We ran DD-PBE0 on HSE06 geometries on the (Mn<sub>Ga</sub>–S<sub>N</sub>) defect complex in hexagonal GaN (charge 0, spin 5/2, about Cs symmetry, nucleus: Ga with 4 N at 1.91 to 1.97 Å, 3.3 Å from the atom with the most spin) (remark: the isotropic part lacks core polarization) and found that its isotropic hf interaction constant a of ⁶⁹Ga is 9.78 MHz and its axial hyperfine coupling constant b of ⁶⁹Ga (with A∥ = a + 2b) is 0.78 MHz.
When an O vacancy (charge 0; 6.2 Å into the amorphous HfO2 from the interface; nearest its centre are Hf at 2.1 Å, Hf at 2.1 Å and O at 2.4 Å) in a stack of a-HfO<sub>2</sub>/1L-WS<sub>2</sub> heterostructure is calculated with PBEsol on HSE06+D3(BJ) geometries (remark: atoms' shifts narrowly missed their lab check; one small model of the interface), the change in initial-state O 1s binding energy caused by the defect at one atom 2.8 Å from its centre is 0.11 eV, the initial-state O 1s BE shift due to the defect for the atom with the lower of 2 distinct values 2.9 Å from its center is 0.05 eV, the defect-induced ΔE<sub>B</sub>(O 1s) (initial state, one atom 2.9 Å from the defect center, higher of 2 distinct values there) is 0.12 eV, the change in initial-state O 1s binding energy caused by the defect at one atom 3.3 Å from its centre is -0.03 eV, the change in initial-state O 1s binding energy caused by the defect at one atom 3.4 Å from its centre is 0.02 eV and the change in initial-state O 1s binding energy caused by the defect at one atom 3.6 Å from its centre is 0.08 eV.
We ran PBEsol on HSE06 geometries on the (Hf<sub>Si</sub>–Zr<sub>Si</sub>) defect complex in low quartz (SiO<sub>2</sub>) (charge +1, spin 1/2, about C1 symmetry, nucleus: Si with 4 O at 1.60 to 1.62 Å, 3.28 Å from the atom with the most spin) and found that its Voronoi spin population of the atom is 0.000 electrons.
We ran r2SCAN+rVV10 on an α-In<sub>2</sub>Se<sub>3</sub>-type single layer of AlGaSe<sub>2</sub>Te whose five atomic planes run Se, Al, Te, Ga, Se from the bottom up (polarization-flipped form with the fourfold metal on top, at the lattice of the polar form with the fourfold metal at the bottom) (remark: not checked against measurements; the polar form is unstable) and found that its computed VBM–CBM gap is 0.39 eV.
We ran RPBE//rev-vdW-DF2 on the reaction CH3CH* → CH2CH* + H* on Si/Ti-terminated C54-TiSi2(131) (axes a < b < c) (remark: not checked against measurements) and found that its energy of reaction with all species adsorbed separately is 0.31 eV.
When substitutional Pd on the Ta site in amorphous Ni<sub>50</sub>Ta<sub>50</sub> (mean across local environments, one per site) is calculated with DFT-r2SCAN (remark: a learned potential made the glass), the Bader charge on the Pd atom is -0.94 e, the volume assigned to palladium by Bader partitioning of the charge density is 17.4 Å³, the magnetic moment of the palladium atom, m(Pd) is 0 Bohr magnetons and the distance from Pd to its nearest neighbor is 2.50 angstrom.
We ran HSE06 ΔSCF on r2SCAN+rVV10 geometries on a surface O atom (bonded to 2 Hf, and to Al of the adsorbate; level with the adsorbate-free surface's top heavy atom) beside intact adsorbed AlMe3 on bare m-HfO<sub>2</sub>(-111) surface (coverage 0.76 × 10¹⁴ cm⁻²) (remark: its lab check passed, but had no case like this) and found that its O 1s core ionization energy (relative to the vacuum level of the surface with no adsorbate, calibrated using one experimental peak) is 535.08 eV and its XPS chemical shift of O 1s from the substrate component is -0.40 eV.
When the gas-phase dissociative ionization e⁻ + Sc(NH2)(OEt)2 → Sc(NH2)(OEt)⁺ + OEt + 2 e⁻ is calculated with CCSD(T)//ωB97X-D3(BJ) (remark: not checked against measurements; a structure keeps a stray imaginary mode), the 0 K thermochemical limit for the reaction is 10.90 eV.
When Ge migration by the vacancy mechanism in Ni2Al3 [P-3m1] (on Al's site, paired with a vacancy of Al) is calculated with optB86b-vdW on r2SCAN geometries (remark: not checked against measurements; an upper bound; activation energies built on it missed their lab check), the in-plane migration barrier, (001) plane is 0.75 eV, the upper bound on the migration barrier for three-dimensional diffusion is 1.09 eV and the energy of the highest solute–vacancy exchange transition state above the lowest-energy solute–vacancy pair is 0.62 eV.
When vacant O site near the boundary between Al<sub>2</sub>SiO<sub>5</sub> and GaN(0001) (amorphous Al<sub>2</sub>SiO<sub>5</sub> side of interface 1, 0.8 Å in, GaN Ga face (0001), bonded to 2 Al + 1 Ga) is calculated with HISS (remark: one site in one model; a lower structure may be missing; the same calculation in HSE06 missed its lab check), the effective correlation energy U (negative for negative-U behavior), charge state +1 is 0.34 eV.
When a Ga atom (bonded to 4 O; 3.91 Å from the defect) at interstitial H (charge -1; as H on metal; nearest metals Zn at 1.6 Å, Ga at 2.1 Å, Ga at 2.4 Å, Zn at 3.0 Å and Zn at 3.1 Å) in amorphous Ga-Zn-O with Ga:Zn = 1:1 is calculated with HSE06 on r2SCAN geometries (remark: such values missed their lab check; a learned potential made the glass; usually not the lowest form at this charge; the sign means little, as η is near 1), the ⁷¹Ga quadrupole coupling constant (C_Q) is 10.3 MHz.
We ran DFT-r2SCAN on an O vacancy decorated with 2 F near the interface of Al<sub>2</sub>O<sub>3</sub> on an Ga-terminated GaAs(001) substrate (0.1 Å into the amorphous Al2O3 from interface 1, the upper cation-terminated (001) face of GaAs against Al2O3) (remark: one site in one model; includes a wider rearrangement of the stack; a lower structure may be missing; not checked against measurements) and found that its binding energy of 2 F atoms with respect to free atoms, positive for bound, Fermi level at the GaAs valence-band edge is 8.16 eV, its binding energy relative to 2 free F atoms (positive if bound), Fermi level at mid-gap of GaAs is 9.01 eV and its binding energy relative to 2 free F atoms (positive if bound), Fermi level at the CBM of GaAs is 9.87 eV.
When CHOH adsorbed on Ru(0001) precovered with 5.9 O per nm² (1.02 nm² cell) is calculated with rev-vdW-DF2 (remark: this method missed its lab check on clean surfaces), the formation energy relative to CH<sub>4</sub>(g), H<sub>2</sub>O(g) and H<sub>2</sub>(g) is 1.18 eV.
When an O atom (bonded to 3 Ga; 2.84 Å from the defect) at an O vacancy with one H 2.4 Å away (charge -1; as H on metal; the missing O was bonded to 4 Ga; the metals nearest to the vacant site are Ga at 1.2 Å, Ga at 1.5 Å, Ga at 3.2 Å, Ga at 3.4 Å and Ga at 3.4 Å) in amorphous Ga<sub>2</sub>O<sub>3</sub> is calculated with DFT-r2SCAN (remark: not checked against measurements; a learned potential made the glass; metals trap two of the electrons; without the cell's charged background, about 0.2 eV higher per unit of positive charge; with the core hole its sign may differ), the ΔE<sub>B</sub>(O 1s, initial state) with respect to the pristine-film O average is 0.29 eV and the initial-state ΔBE(O 1s) vs. the same atom without the defect is -0.12 eV.
When the SiHCl<sub>2</sub> adsorbate on the Si termination of CoSi<sub>2</sub>(111) with an existing PF<sub>3</sub> adlayer (1.8 PF<sub>3</sub> nm⁻²) (in-plane cell area 1.12 nm²) is calculated with rev-vdW-DF2, the adsorbate net charge from Bader charge analysis is -0.10 e, the work function change upon adsorption, ΔΦ is 0.29 eV and the highest unscaled harmonic adsorbate frequency ω<sub>max</sub> is 2100 cm-1.
We ran HSE06 on r2SCAN geometries on an In atom (bonded to 6 O at 2.09 to 2.35 Å) in amorphous In-Ga-Zn oxide (In:Ga:Zn = 5:1:3) (defect-free, quenched sample 6) (remark: such values missed their lab check, which had only other elements; a learned potential made the glass) and found that its ¹¹⁵In C_Q is -254 MHz.
When an In atom (bonded to 5 O; to 6 O without the defect; 3.87 Å from the defect) at an O vacancy holding one H (charge -1; as H on metal; the missing O was bonded to 1 In, 1 Ga and 2 Zn; nearest metals Ga at 1.8 Å, Zn at 2.1 Å, In at 2.4 Å, Zn at 2.7 Å and Ga at 3.2 Å) in amorphous phase of In-Ga-Zn-O with 3:2:1 cation stoichiometry is calculated with LAK on r2SCAN geometries (remark: such values missed their lab check, which had only other elements; a learned potential made the glass; it may ionize in a larger cell; metals trap two of the electrons, and in HSE06 such forms are almost never as stable as charge +1), the ¹¹⁵In C_Q is 201 MHz.
When a C atom (bonded to 3 Si at 1.77 to 1.78 Å; 2.0 Å from the defect's centre; 5.3 Å into the 4H-SiC from the interface) at a Si vacancy (charge -3; spin moment 1 μB; 5.3 Å into the 4H-SiC from the interface) in a stack of SiO<sub>2</sub>/4H-SiC(11-20) interface is calculated with HSE06 ΔSCF (remark: atoms' shifts narrowly missed their lab check; one small model of the interface; the mean of any spin-split line), the change in the same atom's C 1s binding energy on introducing the defect is -3.09 eV.
We ran HSE06 on r2SCAN+rVV10 geometries on HfO<sub>2</sub>:(Si,Sn) in the polar Pca2₁ phase, on 3.12% and 3.12% of cation sites respectively (no applied stress, one quasirandom Hf<sub>30</sub>SiSnO<sub>64</sub> supercell, single-domain homogeneous reversal by way of the T phase (P4_2/nmc)) (remark: the tetragonal structure is distorted) and found that its computed VBM–CBM gap (at the transition state) is 5.67 eV.
We ran r2SCAN+rVV10 on an O vacancy near the SiO<sub>2</sub>/Si<sub>0.5</sub>Ge<sub>0.5</sub>(001) interface, with Si<sub>0.5</sub>Ge<sub>0.5</sub> strained to Si (0.9 Å into the Si0.5Ge0.5 from interface 1, total charge 0, reaction: Si-Si + HF → Si-F + H-Si) (remark: one path at one site in one model; not checked against measurements) and found that its reverse reaction barrier is 2.40 eV.
We ran DFT-PBEsol on ZrC [Fm-3m] (in shear on (001) along [110], other stresses relaxed) (remark: the same calculation in r2SCAN missed its lab check) and found that its ideal shear strength (first maximum of the true stress) is 27.5 GPa.
When Fe<sub>Al</sub> in w-AlN (charge 0, spin 5/2, about C3v symmetry, nucleus: N with 3 Al at 1.88 Å and 1 Fe at 1.97 Å, 1.97 Å from the atom with the most spin) is calculated with PBEsol on HSE06 geometries, the isotropic part of the nitrogen-14 hyperfine tensor is 3.42 MHz, the dipolar hyperfine coupling T of ¹⁴N (A∥ = A<sub>iso</sub> + 2T) is 0.87 MHz, the C<sub>Q</sub>(¹⁴N) is 0.36 MHz and the Voronoi spin population of the atom is 0.212 electrons.
We ran RPBE on r2SCAN geometries on Au<sub>Rh</sub> in RhSi [Pnma, orthorhombic] (chemical-potential range limited by precipitation of the pure elements or by vacancies forming spontaneously, without other compounds as competing phases) (remark: not checked against measurements) and found that its heat of solution of bulk gold at the Rh-rich limit is 1.69 eV and its heat of solution of bulk gold at the Si-rich limit is 0.11 eV.
When an O atom (bonded to 1 In, 1 Ga and 2 Zn; 3.43 Å from the defect) at an O vacancy holding one H (charge +1; as H on metal; the missing O was bonded to 3 In and 1 Ga; nearest metals Ga at 1.9 Å, In at 2.2 Å, In at 2.3 Å, In at 2.7 Å and Zn at 3.0 Å) in amorphous phase of In-Ga-Zn-O with 3:1:2 cation stoichiometry is calculated with DFT-r2SCAN (remark: such values missed their lab check; a learned potential made the glass), the ¹⁷O C_Q is -2.50 MHz and the η (EFG) is 0.55.
When CH<sub>3</sub>CH(CH<sub>3</sub>)NCHCH<sub>3</sub>(ads) → CH<sub>3</sub>CH(CH<sub>3</sub>)NCCH<sub>3</sub>(ads) + H(ads) on NiSi(010) (Ni/Si termination, b < a < c) is calculated with optB88-vdW//rev-vdW-DF2 (remark: the same calculation in rev-vdW-DF2 missed its lab check), the barrier height from the adsorbed reactant to the transition state is 0.75 eV and the TS energy vs. gas-phase reactant is -1.48 eV.
When vacancy-assisted Ru migration in RhAl [Pm-3m, cubic] (Rh-site species + V_Rh pair, chemical-potential range cut off by elemental precipitation or spontaneous vacancies, stability against other compounds not imposed) is calculated with DFT-r2SCAN (remark: this method missed its lab check; diffusion in real samples may be far faster), the Rh-rich activation energy for diffusion via equilibrium vacancies is 6.03 eV and the Al-rich activation energy for diffusion via equilibrium vacancies is 4.25 eV.
When the elementary step SiHCl<sub>3</sub>* → SiHCl<sub>2</sub>* + Cl* on the Cl-precovered (9.1 per nm²) Si-terminated NbSi<sub>2</sub>(10-12) surface (in-plane cell area 1.53 nm²) is calculated with harmonic transition-state theory on rev-vdW-DF2 (remark: this method missed its lab check on clean surfaces' barriers; the surface itself rearranges; the layer rearranges into a lower form than its reference; an adsorbed state may be short-lived; the layer has a lower arrangement that the search missed; counts from the reactant's rearranged layer; the top may be too high, as its layer is in a higher form than the reactant's; the search may have missed a lower arrangement of the layer; may include a further rebuilding of the surface), the log10 of the rate constant of the forward reaction in s⁻¹ at 200 °C is -11.6, the log10 of the rate constant of the forward reaction in s⁻¹ at 300 °C is -7.6 and the log10 of the rate constant of the forward reaction in s⁻¹ at 400 °C is -4.8.
When substitutional La on the W site in amorphous Ru<sub>46</sub>W<sub>28</sub>N<sub>26</sub> (mean across local environments, one per site) is calculated with DFT-r2SCAN (remark: a learned potential made the glass), the Bader charge on the La atom is 1.52 e, the volume assigned to lanthanum by Bader partitioning of the charge density is 17.9 Å³, the magnetic moment of the lanthanum atom, m(La) is 0 Bohr magnetons and the distance from La to its nearest neighbor is 2.46 angstrom.
We ran DFT-HSE06 on Mg on Si's site next to P on C's site in 4H-SiC [P63mc] (4H polytype, charge 0, spin 1/2, on the quasi-cubic site of C and the quasi-cubic site of Si, about Cs symmetry, nucleus: Si with 3 C at 1.86 to 1.88 Å and 1 P at 2.15 Å, 5.21 Å from the atom with the most spin) (remark: the isotropic part lacks core polarization) and found that its ²⁹Si isotropic hyperfine coupling constant is -3.87 MHz and its anisotropic ²⁹Si hyperfine constant b (A∥ = a + 2b) is -2.18 MHz.
When the (F<sub>O</sub>–Y<sub>Zr</sub>) defect complex in HfZrO<sub>4</sub> [Pc, monoclinic] (polar orthorhombic phase, Hf and Zr in alternate (001) planes, charge -1, spin 1/2, on the O site with 1 Hf and 2 Zr at a mean 2.11 Å, about C1 symmetry, nucleus: Y with 7 O at 2.14 to 3.05 Å and 1 F at 2.34 Å, part of the defect, 4.01 Å from the atom with the most spin) is calculated with DFT-HSE06 (remark: hardly checked against measurements for such a metal; this charge is never the stable one; the isotropic part lacks core polarization), the ⁸⁹Y HFC principal value (smallest in magnitude) is 0.05 MHz, the intermediate-magnitude principal component of A(⁸⁹Y) is 0.13 MHz and the ⁸⁹Y hyperfine A-tensor eigenvalue of largest magnitude is 0.20 MHz.
We ran DFT-r2SCAN on an O atom (bonded to 3 In at 2.05 to 2.14 Å) in amorphous In-Ga oxide (In:Ga = 2:1) (defect-free, quenched sample 7) (remark: such values missed their lab check; a learned potential made the glass) and found that its ¹⁷O C_Q is 4.78 MHz and its η (EFG) is 0.48.
When an O atom (of a hydroxyl; neighbours Zn at 1.94 Å (which has 5 O), Zn at 1.97 Å (5 O); H at 0.966 Å; 0.97 Å from the defect) at interstitial H (charge -1; as a hydroxyl; nearest metals Zn at 2.3 Å, Zn at 2.4 Å, Ga at 2.7 Å, Zn at 2.9 Å and Ga at 3.0 Å) in amorphous In-Ga-Zn oxide (In:Ga:Zn = 2:1:3) is calculated with HSE06 on r2SCAN geometries (remark: such values missed their lab check; a learned potential made the glass; it may ionize in a larger cell; metals trap two of the electrons, and in HSE06 such forms are almost never as stable as charge +1), the ¹⁷O C_Q is -7.58 MHz and the η (EFG) is 0.63.